compound, system, method, remark, "energy to release H to an interstitial site 4.7 Å into amorphous InGaZnO₄, Fermi level at the VBM of amorphous InGaZnO₄ [eV]", "hydrogen binding energy with respect to interstitial H 4.7 Å into amorphous InGaZnO₄ (positive = bound), Fermi level in the middle of the amorphous InGaZnO₄ band gap [eV]", "energy to release H to an interstitial site 4.7 Å into amorphous InGaZnO₄, Fermi level at the CBM of amorphous InGaZnO₄ [eV]"
oxygen-vacancy–hydrogen complex near the interface of an amorphous Al₂O₃ film on amorphous InGaZnO₄, 1.6 Å into the amorphous InGaZnO4 from interface 2, DFT-HSE06, one site in one model; includes a wider rearrangement of the stack; a lower structure may be missing; the passivant doesn't stay bonded at the defect; an unsure charge correction; its depth differs with its charge; not checked against measurements, -0.43, -0.43, -0.43